Q: What does PBE give for Mg4ZnS5 (C2/m)?
A: The electron effective mass is 0.36 m_e.

Task: estimate the PBE result for plumbous bromide (P4_2/mnm, no. 136) (+1% biaxial strain in the (001) plane, other dimensions held).
Answer: electron effective mass 0.32 m_e

Task: estimate the PBE+D3(BJ) result for PbBi4Te7 (P-3m1).
Answer: electron effective mass 0.11 m_e
Measurements on it find an electron mass of 0.29 m_e (strongly degenerate n-type, plasma edge reflectivity).

Task: estimate the r2SCAN result for a nanosheet of CrMoO6.
Answer: electron effective mass 1.04 m_e

Task: estimate the SCAN result for KLaZr2O6 (Amm2, no. 38).
Answer: electron effective mass 0.72 m_e

Q: What does TPSS give for W2MoO9 (P-3m1, no. 164) (remark: doubtful)?
A: The electron effective mass is 0.22 m_e.

Task: estimate the r2SCAN result for ordered MgSe0.5Te0.5 (R3m, no. 160).
Answer: electron effective mass 0.22 m_e

Task: estimate the LAK result for La2TaNbO8 (P2).
Answer: electron effective mass 2.39 m_e

Task: estimate the r2SCAN+D3(BJ) result for arsenous iodide (R-3, no. 148) (+0.8% uniaxial strain along [1-100]).
Answer: electron effective mass 0.72 m_e

Q: What does LDA give for K2SnCl6 (Fm-3m) (+2.4% uniaxial strain along [110], other dimensions held)?
A: The electron effective mass is 0.38 m_e.

Task: estimate the PBE result for Li4PH (I4_1/a, no. 88).
Answer: electron effective mass 0.35 m_e

Task: estimate the GLLB-SC result for TiSi2GeO8 (P-1, no. 2) (at 12 GPa) (remark: doubtful).
Answer: electron effective mass 2.20 m_e

Q: What does PBE give for GaSc3O6 (R3, no. 146)?
A: The electron effective mass is 1.71 m_e.

Task: estimate the r2SCAN result for caesium manganese chloride (R-3m, no. 166) (remark: not the ground state).
Answer: electron effective mass 1.41 m_e

Task: estimate the r2SCAN result for Sn5Zn2O7 (C2/m, no. 12).
Answer: electron effective mass 0.34 m_e

Q: What does PBE give for Be3ZnO4 (Amm2, no. 38)?
A: The electron effective mass is 0.47 m_e.

Q: What does PBE give for cotunnite (PbCl2) (Pnma) (+4.5% biaxial strain in the (001) plane) (remark: doubtful)?
A: The electron effective mass is 0.95 m_e.

Task: estimate the r2SCAN result for CaGa2HfO6 (R-3, no. 148) (at 3 GPa).
Answer: electron effective mass 0.42 m_e

Q: What does rSCAN give for ordered Ba0.5Sr0.5HfO3 (Fm-3m, no. 225)?
A: The electron effective mass is 0.48 m_e.

Task: estimate the LDA result for β-Zr2N2S (+1.5% uniaxial strain along [1-100]).
Answer: electron effective mass 0.43 m_e

Task: estimate the PBE result for Sb2SiO5 (Cmc21).
Answer: electron effective mass 0.40 m_e

Q: What does PBEsol give for H12CrAs4Cl2I (C2/m, no. 12) (remark: doubtful)?
A: The electron effective mass is 1.31 m_e.

Task: estimate the PBEsol result for SrSnS3 (Pnma, no. 62) (+1.5% uniaxial strain along [100]).
Answer: electron effective mass 0.55 m_e

Q: What does PBE give for InYAl2N4 (P-42m, no. 111) (+0.5% biaxial strain in the (110) plane)?
A: The electron effective mass is 0.21 m_e.

Task: estimate the PBE result for ordered Rb3Ga0.5Al0.5O3 (Cm, no. 8).
Answer: electron effective mass 0.37 m_e

Q: What does AM05 give for wurtzite aluminium antimonide (+2.25% biaxial strain in the (0001) plane)?
A: The electron effective mass is 0.15 m_e.
As measured, unstrained AlSb (F-43m) has an electron mass of 0.39 m_e (300 K).

Q: What does PBEsol give for ordered Mg0.2Zn0.8S0.8Se0.2 (R3m, no. 160) (+1.5% uniaxial strain along [0001]) (remark: doubtful: the cell isn't fully relaxed)?
A: The electron effective mass is 0.15 m_e.

Q: What does PBE give for Ba3HfSn2O9 (Pmmm, no. 47) (on the lattice of Ba3HfTi2O9)?
A: The electron effective mass is 0.27 m_e.

Task: estimate the PBEsol result for HfGeO4 (R-3m) (on the lattice of HfZrO4).
Answer: electron effective mass 0.30 m_e

Q: What does PBEsol give for ordered Mg0.25Cd0.25Zn0.5Te (P3m1, no. 156)?
A: The electron effective mass is 0.09 m_e.

Task: estimate the r2SCAN result for a nanosheet of magnesium dibromide.
Answer: electron effective mass 0.40 m_e

Task: estimate the PBE result for KLaTi2O6 (Pmm2, no. 25).
Answer: electron effective mass 0.59 m_e